Computed values

At the DFT (r2SCAN) level, an O atom (bonded to 2 In and 1 Ga at 1.85 to 2.19 Å) in a-InGaZnO4 at a low density of 5.53 g/cm³ (defect-free quenched configuration #6) (remark: such values missed their lab check; a learned potential made the glass) shows a ¹⁷O QCC (C_Q) of 4.20 MHz and a quadrupolar asymmetry parameter ηQ of 0.56.